When Ag2CdSiTeS3 (Cm) is calculated with r²SCAN, the position of the strongest infrared absorption band is 463 cm^-1, the intensity of the strongest IR band is 666 km/mol, the total infrared absorption intensity is 2461 km/mol and the highest polar longitudinal optical phonon frequency is 523 cm^-1.